Calculated properties

We ran r2SCAN on a neutral copper vacancy (V<sub>Cu</sub>) (next to 4 Cu and 8 Rh) in tetragonal Rh-Cu compound Rh<sub>4</sub>Cu<sub>5</sub> (I4/mmm) (27-atom simulation cell) and found that its density of states within about 0.4 eV of the Fermi energy is 1.100 states/eV per atom.
When monoclinic niobium titanium oxide (NbTi<sub>3</sub>O<sub>8</sub>) (C2/m) is calculated with HSE06, the density of states within about 0.4 eV of the Fermi energy is 0.368 states/eV per atom.
We ran TM on neutral antimony on the indium site (Sb<sub>In</sub>) (site 1 of 3) in monoclinic Au<sub>4</sub>Bi<sub>2</sub>In<sub>3</sub>Sb<sub>3</sub> (Cm) (36-atom simulation cell) and found that its density of states within about 0.4 eV of the Fermi energy is 0.387 states/eV per atom.
When FeRu4Co4Ni (P4/m) is calculated with TM, the density of states within about 0.4 eV of the Fermi energy is 1.193 states/eV per atom, the spin polarization near the Fermi level is -3.92 % and the max. atomic spin moment m<sub>s</sub> is 2.688 Bohr magnetons.
When monoclinic zirconium niobium carbide (Zr<sub>5</sub>NbC<sub>6</sub>) (C2/m) is calculated with HSE06, the density of states within about 0.4 eV of the Fermi energy is 0.160 states/eV per atom.
We ran PBEsol on neutral cobalt on the nickel site (Co<sub>Ni</sub>) (site 2 of 3) in monoclinic Co-Pt-Ni compound CoPt<sub>3</sub>Ni<sub>2</sub> (C2/m) (36-atom simulation cell) and found that its density of states within about 0.4 eV of the Fermi energy is 1.296 states/eV per atom, its spin polarization near the Fermi level is -38.61 %, its net μ<sub>spin</sub> per cell is 27.61 Bohr magnetons and its max. atomic spin moment m<sub>s</sub> is 1.960 Bohr magnetons.
We ran SOGGA on hexagonal Nb-Mo-Co compound NbMo<sub>3</sub>Co<sub>3</sub> (P-6m2) and found that its density of states within about 0.4 eV of the Fermi energy is 1.063 states/eV per atom and its energy of mixing ΔE<sub>mix</sub> (reference states: Mo<sub>4</sub>Co<sub>3</sub> and Nb<sub>4</sub>Co<sub>3</sub>, both in space group P6/mmm) is -29.02 meV per atom.
We ran rVV10 on SrMg4AgZn2 (R-3m) and found that its density of states within about 0.4 eV of the Fermi energy is 0.434 states/eV per atom.
We ran vdW-DF3-opt1 on a substitutional oxygen impurity at the nitrogen site (O<sub>N</sub>) (site 6 of 7) in monoclinic hafnium zirconium titanium nitride (HfZr<sub>5</sub>TiN<sub>7</sub>) (Cm) (1/21 substitution) and found that its density of states within about 0.4 eV of the Fermi energy is 0.352 states/eV per atom.
We ran HSE06 on neutral niobium on the vanadium site (Nb<sub>V</sub>) in rhombohedral niobium tungsten vanadium carbide (Nb<sub>3</sub>WVC<sub>5</sub>) (R3m) (40-atom simulation cell) and found that its density of states within about 0.4 eV of the Fermi energy is 0.331 states/eV per atom.
We ran PBEsol on a substitutional gallium impurity at the zinc site (Ga<sub>Zn</sub>) in B2 ZnZr (1/16 substitution) and found that its density of states within about 0.4 eV of the Fermi energy is 0.538 states/eV per atom.
We ran r2SCAN on triclinic Co-Ag compound Co<sub>5</sub>Ag<sub>3</sub> (P1) and found that its density of states within about 0.4 eV of the Fermi energy is 0.724 states/eV per atom, its spin polarization near the Fermi level is -64.90 % and its max. atomic spin moment m<sub>s</sub> is 1.954 Bohr magnetons.
We ran AM05 on a substitutional indium impurity at the germanium site (In<sub>Ge</sub>) in hexagonal AsGeLa<sub>2</sub>Ni<sub>2</sub> (P-6m2) (1/4 substitution) and found that its density of states within about 0.4 eV of the Fermi energy is 0.777 states/eV per atom.
When a substitutional tellurium impurity at the phosphorus site (Te<sub>P</sub>) in tetragonal lanthanum palladium phosphide (LaPd<sub>4</sub>P<sub>2</sub>) (P4<sub>2</sub>/mnm) (1/8 substitution) is calculated with HSEsol, the density of states within about 0.4 eV of the Fermi energy is 0.425 states/eV per atom.
When rhombohedral hafnium niobium nitride (Hf<sub>3</sub>NbN<sub>4</sub>) (R-3m) is calculated with r2SCAN+SOC (remark: doubtful), the density of states within about 0.4 eV of the Fermi energy is 0.328 states/eV per atom.
We ran r2SCAN on a neutral O vacancy in Sr2FeNiO6 (Fm-3m) (40-atom cell) (remark: doubtful) and found that its density of states within about 0.4 eV of the Fermi energy is 0.284 states/eV per atom, its spin polarization near the Fermi level is -8.05 % and its net μ<sub>spin</sub> per cell is 18.09 Bohr magnetons.
We ran r2SCAN on a neutral Ta vacancy (site 1 of 3) in a sheet of Ta3WSe8 (36-atom cell) and found that its density of states within about 0.4 eV of the Fermi energy is 0.458 states/eV per atom.
When orthorhombic Ge<sub>2</sub>MoSi<sub>2</sub>W (Amm2) is calculated with AM05, the density of states within about 0.4 eV of the Fermi energy is 0.184 states/eV per atom.
When W substituting for Nb in TiNbGe (I4/mmm) (1 in 10) is calculated with r2SCAN, the density of states within about 0.4 eV of the Fermi energy is 0.531 states/eV per atom.
When Cu substituting for Ge in La4GeAs2 (I-42d) (1 in 4) is calculated with PBEsol, the density of states within about 0.4 eV of the Fermi energy is 0.825 states/eV per atom.
We ran PBEsol on a neutral Pd-on-Cd antisite in Pd5CdP (P4/mmm) (28-atom cell) and found that its density of states within about 0.4 eV of the Fermi energy is 0.507 states/eV per atom.
When tetragonal niobium copper silicide (Nb<sub>4</sub>CuSi) (P4/mcc) is calculated with PBEsol, the density of states within about 0.4 eV of the Fermi energy is 0.876 states/eV per atom.
When a neutral La interstitial in BaLaTe2 (P63/mmc) (32-atom cell) is calculated with r2SCAN, the density of states within about 0.4 eV of the Fermi energy is 0.585 states/eV per atom.
When monoclinic Ir-Ag-Zn compound IrAg<sub>2</sub>Zn<sub>5</sub> (C2/m) is calculated with HSEsol, the density of states within about 0.4 eV of the Fermi energy is 0.234 states/eV per atom.
We ran vdW-DF3-opt2 on corundum-type O<sub>3</sub>Ti<sub>2</sub> (R-3c) and found that its density of states within about 0.4 eV of the Fermi energy is 0.582 states/eV per atom.
We ran TM on a neutral bismuth vacancy (V<sub>Bi</sub>) in monoclinic Au<sub>3</sub>BiInSb (P2<sub>1</sub>/m) (24-atom simulation cell) and found that its density of states within about 0.4 eV of the Fermi energy is 0.408 states/eV per atom.
We ran HSE03 on a neutral Al interstitial in Sr2Zn4InAl3 (P-4m2) (30-atom cell) and found that its density of states within about 0.4 eV of the Fermi energy is 0.291 states/eV per atom.
We ran WC on a neutral La interstitial in LaHfCo10 (Pmmm) (24-atom cell) and found that its density of states within about 0.4 eV of the Fermi energy is 1.365 states/eV per atom, its spin polarization near the Fermi level is -59.59 %, its net μ<sub>spin</sub> per cell is 23.81 Bohr magnetons and its max. atomic spin moment m<sub>s</sub> is 1.485 Bohr magnetons.
When cubic Hf-Zr-Cr compound HfZrCr<sub>4</sub> (F-43m) is calculated with LDA, the density of states within about 0.4 eV of the Fermi energy is 0.802 states/eV per atom.
When N substituting for O (next to 2 Bi) in BaBi4O6Br2 (I4/mmm) (1 in 12) is calculated with OFR2, the density of states within about 0.4 eV of the Fermi energy is 0.187 states/eV per atom.
We ran PBEsol on a substitutional indium impurity at the zinc site (In<sub>Zn</sub>) (site 1 of 2) in monoclinic Mg-Zn compound MgZn<sub>4</sub> (C2/m) (1/24 substitution) (remark: doubtful) and found that its density of states within about 0.4 eV of the Fermi energy is 0.299 states/eV per atom.
We ran PBEsol on a substitutional lead impurity at the tin site (Pb<sub>Sn</sub>) in orthorhombic Ti-Co-Sn compound TiCoSn (Pnma) (1/8 substitution) and found that its density of states within about 0.4 eV of the Fermi energy is 0.572 states/eV per atom.